Crystal; Symmetry; Case; experiment; Method; Remark; Result
Au6AsPS6; #146; -; -; PBEsol; -; "density 8.559 g cm⁻³; average nearest-neighbor distance ⟨d_NN⟩ 2.272 Å; cell parameter a 10.53 Å; c-axis length 8.970 Å; average distance from P to its 3 nearest neighbors 2.191 Å; average distance from As to its 3 nearest neighbors 2.338 Å"
KF; Fm-3m; -; band gap = 10.8 eV; HSE06; -; calculated band-gap energy 8.31 eV
titanium vanadium silicide (TiVSi4); #13; neutral Ti-site vacancy (v_Ti), vs. pure elements, 24 atoms/cell; -; PET-OMat-S (machine-learned potential); -; defect formation enthalpy ΔH_f 3.68 eV
α-aluminum(III) oxide; -; W substitutional on Al (W_Al), 1/16 substitution; undoped Al2O3 (sapphire, R-3c): band gap = 8.86 eV (perpendicular orientation); PBE0@PBE; doubtful; calculated largest spacing between adjacent energy levels near the Fermi level 4.073 eV
ordered YSc2Al0.5In0.5N4; #2; -; -; LDA; -; hole conductivity effective mass (directional harmonic mean) 0.465 mₑ
α-quartz silicon(IV) oxide; #152; -; band gap = 8.9 eV (α-quartz); HSE06; -; calculated band-gap energy 7.59 eV
Ge2BiSbTe5; Cm; (010) surface, 12.1 Å film; -; LAK; -; electron affinity χ 3.86 eV
ordered Ba0.5Sr0.5TiO3; #6; neutral Ti-site vacancy (V_Ti), simulation box of 30 atoms; -; PBEsol; -; "net μ_spin per cell 4 Bohr magnetons; maximum local spin moment 0.605 Bohr magnetons"